Computed values

[r2SCAN meta-GGA] ErNiRh2B(110) surface (P4/mmm, #123), spin polarisation off: surface energy = 2.34 J/m²
[r2SCAN meta-GGA] Y2Mn2O7 (Fd-3m), (211) surface: surface energy = 1.88 J/m²
[r2SCAN meta-GGA] Sc4S3 (I-43d), (332) surface: surface energy = 1.19 J/m²
[r2SCAN meta-GGA] Sc6Mg2N(111) surface (Fm-3m, #225): surface energy = 1.28 J/m²
[r2SCAN meta-GGA] GaOF(100) surface (P4_12_12, #92): surface energy = 0.92 J/m²
[r²SCAN+U] Na4Ni3Sb2O10 (C2/m), (131) surface: surface energy = 0.99 J/m²
[r2SCAN meta-GGA] CuGe12Si16P3 (P1), (031) surface (remark: may be polar): surface energy = 1.21 J/m²
[r2SCAN meta-GGA] MnPt (platinum manganese) (P4/mmm, #123), (112)-oriented surface: surface energy = 2.07 J/m²
[r2SCAN meta-GGA] Hf3Co8Cu(10-11) surface (R3m, #160): surface energy = 2.42 J/m²
[r2SCAN meta-GGA] WRh(100) surface (Pmma, #51): surface energy = 2.64 J/m²
[r2SCAN meta-GGA] CsGaBr4 (cesium tetrabromogallate) (Pnma, #62), (001)-oriented surface: surface energy = 0.06 J/m²
[r²SCAN+rVV10] LaSc3Te6(10-1) surface (P2_1/m, #11): surface energy = 0.63 J/m²
[r2SCAN meta-GGA] BaAuZn2Ge(110) surface (I4mm, #107): surface energy = 0.75 J/m²
[r2SCAN meta-GGA] Y3AsSe2(105) surface (Immm, #71): surface energy = 0.74 J/m²
[r²SCAN+D4] α-germanium monosulfide(001) surface: surface energy = 0.33 J/m²
[r2SCAN meta-GGA] Y3Pt(010) surface (Pnma, #62): surface energy = 1.05 J/m²
[DFT (PBEsol)] SrCu2Si2(101) surface (I4/mmm, #139): surface energy = 1.23 J/m²
[r2SCAN meta-GGA] pyrochlore dysprosium stannate(110) surface: surface energy = 2.17 J/m²
[r2SCAN meta-GGA] SrPd4Si2(110) surface (Cmmm, #65): surface energy = 1.29 J/m²
[DFT (PBEsol)] ScTi2Al5 (P4/mmm), (100) surface: surface energy = 1.77 J/m²
[r2SCAN meta-GGA] Zr5In3C(11-22) surface (P6_3/mcm, #193): surface energy = 1.66 J/m²
[r2SCAN meta-GGA] Sc7BCl12(10-10) surface (R3, #146): surface energy = 0.24 J/m²
[r²SCAN+rVV10] Zn2Si2SbAs3(11-1) surface (C2, #5): surface energy = 0.84 J/m²
[r2SCAN meta-GGA] HfGe2 (hafnium digermanide) (P6_222, #180), (11-21)-oriented surface: surface energy = 1.38 J/m²